DFT results

According to r2SCAN+rVV10, tetragonal (P4mm) BaTiO3(001) sandwiched between SrO-terminated SrRuO3(001) electrodes under short-circuit conditions (13 cation planes thick, ending in TiO2, cubic perovskite SrRuO3 strained to fit the film, abrupt single-domain model, at the interface that the polarization points toward) (remark: not checked against measurements) has a 2D density of Ti(film)···Sr(electrode) close contacts of 25.4 per nm², a closest Ti(film)···Sr(electrode) contact of 3.39 Å, an average Ti–Sr contact length (Ti in the film, Sr in the electrode) of 3.39 Å, a 2D density of Ba(film)···Sr(electrode) close contacts of 6.4 per nm², a closest Ba(film)···Sr(electrode) contact of 3.94 Å and an average Ba–Sr contact length (Ba in the film, Sr in the electrode) of 3.94 Å.